Task: estimate the RPBE//r²SCAN+rVV10 result for the etch step HF(g) → F (on 1 Al) + H (on 1 O), with the surface's O-Al and O-Al parted (HF splitting its H-F bond, starting over Al and O) on amorphous Al2O3 with an areal fluorine density of 7.2 atoms/nm² (1.11 nm² cell) (remark: not checked against measurements; one patch of a glass that a learned potential made; other bonds change too; the surface is metastable, as it has a lower form).
Answer: energy of the same dissociation (from the separated reactants to its lowest product found, which may be bonded otherwise than in the equation) -1.48 eV

Task: estimate the r²SCAN+rVV10 result for the etch step *AsH + HF(g) → F (on 1 Ga) + *AsH-H (HF splitting its H-F bond; once the site has reacted with 1 HF) on bare (110)-oriented GaAs substrate (1.35 nm² cell) (remark: not checked against measurements; other bonds change too).
Answer: energy of the same dissociation (from the separated reactants to its lowest product found, which may be bonded otherwise than in the equation) -0.15 eV

Q: What does RPBE//r²SCAN+rVV10 give for the etch step *YF3 + HF(g) → *YF3-F + H (on 1 O), where F is shared with Y (HF splitting its H-F bond) on fluorinated bixbyite Y2O3(111) (F: 9.3 nm⁻²) (1.94 nm² cell) (remark: not checked against measurements; an adsorbed atom ends beneath the surface; the surface has many forms, and lower ones may exist)?
A: The energy of the same dissociation (from the separated reactants to its lowest product found, which may be bonded otherwise than in the equation) is -0.17 eV.